Calculated properties

corundum (Al2O3), calcium-vacancy pair (Ca_Al–v_O), charge +2, spin 1/2, about C1 symmetry, nucleus: Al with 6 O at 1.85 to 1.95 Å, 1.94 Å from the atom with the most spin by PBEsol on HSE06 geometries → quadrupole coupling eQVzz/h of ²⁷Al 3.80 MHz, net spin on the atom (in its Voronoi cell) -0.004 electrons
wurtzite AlN (P63mc), Ca on Al's site, charge 0, spin 1/2, about Cs symmetry, nucleus: Al with 4 N at 1.87 to 1.90 Å, 4.53 Å from the atom with the most spin, mean of 2 alike by r2SCAN on HSE06 geometries → quadrupole coupling eQVzz/h of ²⁷Al -2.56 MHz, net spin on the atom (in its Voronoi cell) 0.005 electrons